[DFT (r2SCAN)] tetragonal Ge2 Rh1 Ru1 Sr1 (I-4m2): states at the Fermi level = 0.42 per eV per atom
[DFT (r2SCAN)] monoclinic As4 Hf3 Pd4 (Pm): energy of formation = -0.85 eV per atom
[hybrid DFT (HSE06)] orthorhombic Mg1 O10 V4 (Pmm2): sizes of the largest moments within atomic spheres (V) = 0.71 μB
[hybrid DFT (HSE06)] monoclinic Ag2 F8 Ni1 Sn1 (P2/m): calculated least direct gap = 3.22 eV, calculated band gap with spin-orbit coupling = 3.08 eV
[DFT (r2SCAN)] rhombohedral O6 Sc1 Y3 (R-3): distance to the next valence band = 0.00 eV
[r2SCAN+rVV10] triclinic Au1 Bi1 S2 (P1): energy above hull = 99 meV/atom, cohesive energy = 3.34 eV/atom, density = 7.53 g/cm³, formation energy with spin-orbit coupling = -0.130 eV/atom
[r2SCAN+rVV10] orthorhombic molybdenum difluoride dioxide (Pmc21): energy of formation = -2.39 eV per atom [observed: MoO2F2 (phase not stated): formation enthalpy = -1200 kJ/mol, or -2.487 eV/atom (298 K)]
[r2SCAN+U] NdVO3 (P-1): elastic constant (C45) = -2.2 GPa, elastic constant (C46) = -1.8 GPa, elastic constant (C56) = 0.7 GPa